Simulation summary

We ran r2SCAN meta-GGA on La₂MgPd₃Ge₄ (lanthanum magnesium palladium germanide) [P-4m2, #115] and found that its interband ε2 at 3 eV is 11 and its interband ε2 at 5 eV is 7.1.
When HfNiCuSi₂ (hafnium nickel copper silicide) [I-4m2, #119] is calculated with r2SCAN meta-GGA, the interband ε2 at 3 eV is 16 and the interband ε2 at 5 eV is 11.
When V4AuC2As [P-6m2] is calculated with r2SCAN meta-GGA, the interband ε2 at 3 eV is 9.2 and the interband ε2 at 5 eV is 14.
We ran r2SCAN meta-GGA on Ca₂Ga₅Ge (calcium gallium germanide) [Cmcm, #63] and found that its interband ε2 at 0.5 eV is 53, its interband ε2 at 0.75 eV is 36, its interband ε2 at 1 eV is 37, its interband ε2 at 1.25 eV is 29, its interband ε2 at 1.5 eV is 29 and its interband ε2 at 2 eV is 29.
When Yb2Cu4As3 [P-62m] is calculated with r2SCAN meta-GGA, the interband ε2 at 0.5 eV is 28, the interband ε2 at 0.75 eV is 21, the interband ε2 at 1 eV is 9.4, the interband ε2 at 1.25 eV is 8.5, the interband ε2 at 1.5 eV is 15 and the interband ε2 at 2 eV is 9.8.
When HoRuB2 [Pnma] is calculated with r2SCAN meta-GGA, the interband ε2 at 0.5 eV is 43, the interband ε2 at 0.75 eV is 22, the interband ε2 at 1 eV is 18, the interband ε2 at 1.25 eV is 19, the interband ε2 at 1.5 eV is 24 and the interband ε2 at 2 eV is 23.
When TaNb₄Pt intermetallic [P2₁/m, #11] is calculated with r2SCAN meta-GGA, the interband ε2 at 3 eV is 18 and the interband ε2 at 5 eV is 14.
When La2CoZnIn [P4/mmm] is calculated with r2SCAN meta-GGA, the interband ε2 at 3 eV is 10 and the interband ε2 at 5 eV is 6.5.
We ran r²SCAN+rVV10 on CaZrSb (calcium zirconium antimonide) [P4/nmm, #129] and found that its interband ε2 at 3 eV is 14 and its interband ε2 at 5 eV is 8.1.
We ran r2SCAN meta-GGA on SrCu₄Bi intermetallic [F-43m, #216] and found that its interband ε2 at 0.5 eV is 0.00, its interband ε2 at 0.75 eV is 5.1, its interband ε2 at 1 eV is 35, its interband ε2 at 1.25 eV is 50, its interband ε2 at 1.5 eV is 41 and its interband ε2 at 2 eV is 17.
We ran r2SCAN meta-GGA on YPtIn₆ intermetallic [P4/mmm, #123] and found that its interband ε2 at 3 eV is 17 and its interband ε2 at 5 eV is 4.9.
We ran r2SCAN meta-GGA on Zr₅Te₄ (zirconium telluride) [I4/m, #87] and found that its interband ε2 at 0.5 eV is 55, its interband ε2 at 0.75 eV is 38, its interband ε2 at 1 eV is 27, its interband ε2 at 1.25 eV is 23, its interband ε2 at 1.5 eV is 19 and its interband ε2 at 2 eV is 12.
When Pt₅Ag₆ intermetallic [C2/m, #12] is calculated with r2SCAN meta-GGA, the interband ε2 at 0.5 eV is 56, the interband ε2 at 0.75 eV is 42, the interband ε2 at 1 eV is 36, the interband ε2 at 1.25 eV is 33, the interband ε2 at 1.5 eV is 26 and the interband ε2 at 2 eV is 18.
We ran r2SCAN meta-GGA on LaMg2Ga2 [P4/mmm] and found that its interband ε2 at 3 eV is 10 and its interband ε2 at 5 eV is 7.2.
We ran r2SCAN meta-GGA on Ag₃Zn₁₃ intermetallic [Amm2, #38] and found that its interband ε2 at 0.5 eV is 177, its interband ε2 at 0.75 eV is 87, its interband ε2 at 1 eV is 51, its interband ε2 at 1.25 eV is 35, its interband ε2 at 1.5 eV is 27 and its interband ε2 at 2 eV is 13.
When O₅Te₂Ti₂Y₂ [I4/mmm, #139] is calculated with r²SCAN+rVV10, the interband ε2 at 3 eV is 4.9 and the interband ε2 at 5 eV is 7.9.
We ran r²SCAN+rVV10 on LaBiSe [I4/mmm] and found that its interband ε2 at 3 eV is 10 and its interband ε2 at 5 eV is 8.8.
When MnPtAl intermetallic [P6₃/mmc, #194] is calculated with r2SCAN meta-GGA, the interband ε2 at 3 eV is 9.7 and the interband ε2 at 5 eV is 6.9.
When Mg₃IrIn₃Ge₂ (magnesium iridium indium germanide) [P-62m, #189] is calculated with r2SCAN meta-GGA, the interband ε2 at 3 eV is 22 and the interband ε2 at 5 eV is 6.7.
When La4SbAsTe2 [P2/m] is calculated with r²SCAN+rVV10, the interband ε2 at 3 eV is 7.5 and the interband ε2 at 5 eV is 8.7.
When Pt₃Tl₂ intermetallic [P6₃/mmc, #194] is calculated with r2SCAN meta-GGA, the interband ε2 at 3 eV is 13 and the interband ε2 at 5 eV is 7.6.
We ran r2SCAN meta-GGA on Sr₂Pd₄In₃Sn intermetallic [P-4m2, #115] and found that its interband ε2 at 0.5 eV is 89, its interband ε2 at 0.75 eV is 54, its interband ε2 at 1 eV is 43, its interband ε2 at 1.25 eV is 25, its interband ε2 at 1.5 eV is 20 and its interband ε2 at 2 eV is 8.3.
We ran r2SCAN meta-GGA on Ca₂MgPt₇P₃ (calcium magnesium platinum phosphide) [I-4m2, #119] and found that its interband ε2 at 0.5 eV is 30, its interband ε2 at 0.75 eV is 24, its interband ε2 at 1 eV is 40, its interband ε2 at 1.25 eV is 50, its interband ε2 at 1.5 eV is 40 and its interband ε2 at 2 eV is 20.
We ran r2SCAN meta-GGA on CaPt₃As (calcium platinum arsenide) [P4/nmm, #129] and found that its interband ε2 at 0.5 eV is 33, its interband ε2 at 0.75 eV is 31, its interband ε2 at 1 eV is 28, its interband ε2 at 1.25 eV is 27, its interband ε2 at 1.5 eV is 31 and its interband ε2 at 2 eV is 24.
When L12 NbRh₃ is calculated with r2SCAN meta-GGA, the interband ε2 at 3 eV is 41 and the interband ε2 at 5 eV is 9.1.
We ran r2SCAN meta-GGA on Hf₂FeSi₂ (hafnium iron silicide) [P4/mbm, #127] and found that its interband ε2 at 0.5 eV is 47, its interband ε2 at 0.75 eV is 34, its interband ε2 at 1 eV is 25, its interband ε2 at 1.25 eV is 24, its interband ε2 at 1.5 eV is 21 and its interband ε2 at 2 eV is 19.
We ran r2SCAN meta-GGA on Ba2CaAu3Sn4 [P-4m2] and found that its interband ε2 at 3 eV is 11 and its interband ε2 at 5 eV is 5.2.
When NbIr₃ intermetallic [P6₃/mmc, #194] is calculated with r2SCAN meta-GGA, the interband ε2 at 3 eV is 39 and the interband ε2 at 5 eV is 14.
We ran r2SCAN meta-GGA on LuNiC₂ (lutetium nickel carbide) [Amm2, #38] and found that its interband ε2 at 3 eV is 8.1 and its interband ε2 at 5 eV is 6.4.
When TiPt₁₂Ga₃ intermetallic [P4/mmm, #123] is calculated with r2SCAN meta-GGA, the interband ε2 at 0.5 eV is 25, the interband ε2 at 0.75 eV is 28, the interband ε2 at 1 eV is 29, the interband ε2 at 1.25 eV is 36, the interband ε2 at 1.5 eV is 30 and the interband ε2 at 2 eV is 38.
When Mg₂IrPt intermetallic [P4/mmm, #123] is calculated with r2SCAN meta-GGA, the interband ε2 at 0.5 eV is 57, the interband ε2 at 0.75 eV is 33, the interband ε2 at 1 eV is 23, the interband ε2 at 1.25 eV is 22, the interband ε2 at 1.5 eV is 21 and the interband ε2 at 2 eV is 19.
We ran r²SCAN+rVV10 on SnBi intermetallic [C2/m, #12] and found that its interband ε2 at 3 eV is 5.2 and its interband ε2 at 5 eV is 4.0.